HSE06 gives Ag₃TaSe₂Te₂ [Cmm2] a theoretical VBM–CBM gap of 2.03 eV.
PET-OMat-S (machine-learned potential) predicts that RhIr₂Al₃ [P4/mmm] has an elastic tensor component C44 of 119.9 GPa, a Poisson's ratio (Voigt–Reuss–Hill average) of 0.295, an aggregate compressional wave velocity VP of 5.508 km s⁻¹, a transverse sound velocity vt of the polycrystalline aggregate of 2.969 km s⁻¹ and a Debye temperature from elastic constants of 413.1 K.
AM05 predicts that Ba2CdCaSe4 [P2/m] has a theoretical VBM–CBM gap of 1.38 eV.
GGA-PBEsol predicts that MgCuNiAl [F-43m] has an elastic tensor component C44 of 89.51 GPa, an orientationally averaged unscreened plasma frequency of 7.421 eV, a direction-averaged ρλ of 7.925 10⁻¹⁶ Ω m², a Poisson's ratio (Voigt–Reuss–Hill average) of 0.293, an aggregate compressional wave velocity VP of 5.958 km s⁻¹ and a transverse sound velocity vt of the polycrystalline aggregate of 3.222 km s⁻¹.